First-principles data

When O8 Ta2 Ti1 V1 (P2/m) is calculated with DFT (PBEsol) (remark: doubtful: the cell and its end members may not have kept one structure), the ΔE_mix vs. P2/m TiV₃O₈ and P2/m TiTa₃O₈ is -64.29 meV/atom.